Calculated properties

Compound, Symmetry, Case, Functional, Remark, Result
ZnPS3, -, "neutral S vacancy (site 2 of 3) in a sheet, 30-atom cell", HSE, -, z_max − z_min of the atomic positions 4.509 Å; mean outward displacement of first-shell atoms from the defect site -0.344 Å; maximum host-atom displacement Δr_max 0.925 Å
orthorhombic Ga₃Sr₂, Cmcm, "(0 0 1) surface plane, slab thickness = 10.8 Å", r2SCAN+D3(BJ), -, "near-Fermi-level density of states (DOS, window half-width ≈ 0.2 eV) 0.559 states/eV per atom"
tetragonal Rb₅Cl₄I, I4/mmm, "(1 1 0) surface plane, slab thickness = 10.1 Å", HSE, -, computed minimum direct band gap 5.082 eV
tetragonal Ag₂TiHf, P4mm, -, GGA-PBEsol, without LO-TO splitting, ω_max(Γ) 249 cm-1